Calculated properties

Co₅Al₄Si (P4/mmm) was studied in DFT (r2SCAN), where its E_f equals -0.52 eV per atom.
Within DFT (r2SCAN), Er₂CuSe (Cmcm) is found to have an E_f of -1.15 eV per atom.